chalcopyrite zinc tin phosphide (I-42d), Ta_Zn defect, substituted fraction x = 1/8 | r2SCAN+D3(BJ) | ΔE_sub 2.0 eV
WFe2Al (P4/mmm), In substituting for Al, 1 in 8 | SevenNet-0 (machine-learned potential) | ΔE_sub 1.7 eV
Ta2VO6 (P42/mnm), Ti substituting for Ta, 1 in 8 | OFR2 (remark: not the ground state; doubtful: it includes the strain energy of another functional's geometry) | ΔE_sub -1.4 eV
MgZn7Se2Te6 (Cm), In substituting for Zn (site 6 of 7), 1 in 14 | PET-OMAD-S (machine-learned potential) | ΔE_sub 0.6 eV
CaWO4 (C2/c), Mo substituting for W, 1 in 4 | PBEsol | ΔE_sub 0.5 eV
Ni4Ti3 (R-3), Bi_Ti defect, substituted fraction x = 1/12 | BEEF-vdW (remark: doubtful: it includes the strain energy of another functional's geometry) | ΔE_sub 1.4 eV
NpNa5O6 (C2/m), N_O defect (site 1 of 2), substituted fraction x = 1/18 | HSE06 (remark: doubtful: it includes the strain energy of another functional's geometry) | ΔE_sub 5.4 eV
ZrS (zirconium monosulfide) (P4/nmm), Pb_Zr defect, substituted fraction x = 1/16 | r2SCAN+SOC | ΔE_sub 3.5 eV
ZrMo2O8 (C2/m), Sc substituting for Zr, 1 in 4 | MS1 (remark: doubtful: it includes the strain energy of another functional's geometry) | ΔE_sub 2.2 eV
Mo3TaS6Se2 (P-6m2), Cl_S defect (site 3 of 3), substituted fraction x = 1/18 | rVV10 | ΔE_sub 0.9 eV
PdGeSe3 (C2/m), Cl substituting for Se (site 1 of 3), 1 in 18 | PET-OMat-S (machine-learned potential) (remark: doubtful: it includes the strain energy of another functional's geometry) | ΔE_sub -0.4 eV
Ga3InN3As (Cm), Si_N defect (next to 3 Ga and 1 In), substituted fraction x = 1/12 | HSE06 (remark: doubtful: it includes the strain energy of another functional's geometry) | ΔE_sub 1.5 eV